Calculated properties

r2SCAN-D4/SMD//B3LYP-D4 with no outer waters gives the aqueous conversion of [La(C4H4O6)(H2O)7]⁺ (capped square antiprismatic, singlet, ligand bound by 2 carboxyl O, protonated at alcohol O ×2) to [La(C4H4O6)(H2O)6]⁺ (dodecahedral, singlet, ligand bound by 2 carboxyl O, protonated at alcohol O ×2) (balanced by liquid water; ligand, in any protonation state: L-tartrate) (remark: not checked against measurements) a ΔG° at 25 °C of -2.8 kJ mol⁻¹. PBE0-D3(BJ)/SMD//B3LYP-D4 with no outer waters gives the aqueous conversion of [Sr(HPO4)(H2O)7] (square antiprismatic, singlet, ligand bound by 1 phosphoryl O, protonated at phosphoryl O) to [Sr(HPO4)(H2O)6] (pentagonal bipyramidal, singlet, ligand bound by 1 phosphoryl O, protonated at phosphoryl O) (balanced by liquid water; ligand, in any protonation state: phosphate) (remark: not checked against measurements) a ΔG° at 25 °C of 5.4 kJ mol⁻¹. PBE0-D3(BJ)/SMD//B3LYP-D4 with no outer waters gives the aqueous conversion of [RuO2(H2O)4]²⁺ (octahedral, triplet) to [RuO(OH)2(H2O)3]²⁺ (octahedral, singlet) (balanced by liquid water) (remark: not checked against measurements) a ΔG° at 25 °C of 21.9 kJ mol⁻¹. ωB97M-V/SMD//B3LYP-D4 with no outer waters predicts that the aqueous conversion of [Ce(SO4)2(H2O)6]⁻ (tricapped trigonal prismatic, doublet, ligand bound by 3 sulfuryl O) to [Ce(SO4)2(H2O)5]⁻ (capped square antiprismatic, doublet, ligand bound by 4 sulfuryl O) (balanced by liquid water; ligand, in any protonation state: sulfate) (remark: not checked against measurements) has a ΔG° at 25 °C of -6.5 kJ mol⁻¹. LC-ωPBE-D3(BJ)/SMD//B3LYP-D4 with no outer waters predicts that the aqueous conversion of [Ti(C3H6NO2)(OH)3(H2O)] (distorted octahedral, singlet, ligand bound by 1 amine N and 1 carboxyl O) to [Ti(C3H6NO2)(OH)3] (trigonal bipyramidal, singlet, ligand bound by 1 amine N and 1 carboxyl O) (balanced by liquid water; ligand, in any protonation state: L-alaninate) (remark: not checked against measurements) has a ΔG° at 25 °C of 1.8 kJ mol⁻¹. PBE0-D3(BJ)/SMD//B3LYP-D4 with no outer waters predicts that the aqueous conversion of [Y(HPO4)(H2O)8]⁺ (capped square antiprismatic, singlet, ligand bound by 1 phosphoryl O, protonated at phosphoryl O) to [Y(HPO4)(H2O)7]⁺ (square antiprismatic, singlet, ligand bound by 1 phosphoryl O, protonated at phosphoryl O) (balanced by liquid water; ligand, in any protonation state: phosphate) (remark: not checked against measurements) has a ΔG° at 25 °C of -13.4 kJ mol⁻¹. LC-ωPBE-D3(BJ)/SMD//B3LYP-D4 with no outer waters gives the aqueous conversion of [Sn(C3H2O4)(OH)2(H2O)2] (octahedral, singlet, ligand bound by 2 carboxyl O) to [Sn(C3H3O4)(OH)3(H2O)2] (octahedral, singlet, ligand bound by 1 carboxyl O, protonated at carboxyl O) (balanced by liquid water; ligand, in any protonation state: malonate) (remark: not checked against measurements) a ΔG° at 25 °C of 18.2 kJ mol⁻¹. LC-ωPBE-D3(BJ)/SMD//B3LYP-D4 with no outer waters gives the aqueous conversion of [WO2(C2H4O2)(OH)2(H2O)] (distorted octahedral, singlet, ligand bound by 1 carboxyl O, protonated at carboxyl O) to [WO2(C2H3O2)(OH)(H2O)2] (octahedral, singlet, ligand bound by 1 carboxyl O) (balanced by liquid water; ligand, in any protonation state: acetate) (remark: not checked against measurements) a ΔG° at 25 °C of 4.7 kJ mol⁻¹. r2SCAN-D4/SMD//B3LYP-D4 with no outer waters gives the aqueous conversion of [VO(OH)3(H2O)]⁻ (distorted trigonal bipyramidal, doublet) to [VO(OH)3]⁻ (tetrahedral, doublet) (liquid water as the balancing species) (remark: not checked against measurements) a ΔG° at 25 °C of 10.6 kJ mol⁻¹. ωB97M-V/SMD//B3LYP-D4 with 12 explicit outer waters and a learned potential's vibrations predicts that the aqueous conversion of [Zn(C3H4N2)(OH)(H2O)3]⁺ (trigonal bipyramidal, singlet, ligand bound by 1 ring N, protonated at ring N) to [Zn(C3H3N2)(H2O)5]⁺ (octahedral, singlet, ligand bound by 1 ring N) (balanced by liquid water; ligand, in any protonation state: imidazole) (remark: not checked against measurements; unsure by about 10 kJ/mol) has a ΔG° at 25 °C of 13.0 kJ mol⁻¹. PBE0-D3(BJ)/SMD//B3LYP-D4 with no outer waters predicts that the aqueous conversion of [Pb(H2O)6]²⁺ (distorted pentagonal pyramidal, singlet) to [Pb(H2O)5]²⁺ (square pyramidal, singlet) (liquid water as the balancing species) (remark: not checked against measurements) has a ΔG° at 25 °C of -6.3 kJ mol⁻¹. r2SCAN-D4/SMD//B3LYP-D4 with no outer waters gives the aqueous conversion of [Y(HO2)3(H2O)3] (roughly capped square antiprismatic, singlet, ligand bound by 3 O and 3 OH, protonated at coordinated O ×3) to [Y(HO2)3(H2O)2] (dodecahedral, singlet, ligand bound by 3 O and 3 OH, protonated at coordinated O ×3) (balanced by liquid water; ligand, in any protonation state: peroxide) (remark: not checked against measurements) a ΔG° at 25 °C of 8.8 kJ mol⁻¹.